DFT results

compound, system, functional, remark, energy relative to AbbA BcA stacking [meV per unit cell], interlayer spacing between the facing atomic planes [Å], electrostatic potential step (vacuum above minus below) [mV]
parallel bilayer of CdI2-type ZnCl2 on GaS midway between AbbA BcA and AbbA CaB stacking, "atomic planes listed from the bottom, A/B/C for anions, layers strained to share one in-plane unit cell", LDA, not checked against measurements, 10.77, 3.139, 84.9